First-principles data

| crystal | space group | case | functional | result |
|---|---|---|---|---|
| AgCu3Ni2Sn2 | Amm2 | -3% biaxial strain in the (010) plane | PET-MAD-S 1.6 (machine-learned potential) | elastic strain energy 7.802 meV per atom; average in-plane stress (σxx + σyy)/2 (tensile > 0) -1.978 GPa |
| Hg6SeS2Te3 | P31m | -2.25% biaxial strain in the (10-10) plane | PET-OMAD-S+D3(BJ) (machine-learned potential) | elastic strain energy 3.856 meV per atom; average in-plane stress (σxx + σyy)/2 (tensile > 0) -0.822 GPa |
| FeNiB2 | Pmn21 | -0.75% [100] uniaxial strain | GGA-PBE | elastic strain energy 0.507 meV per atom; uniaxial stress σ (positive in tension) -1.640 GPa |
| GeSi3O8 | C2 | -0.8% uniaxial strain along [010] | MACE-MPA-0 (machine-learned potential) | elastic strain energy 0.148 meV per atom; uniaxial stress σ (positive in tension) -0.379 GPa |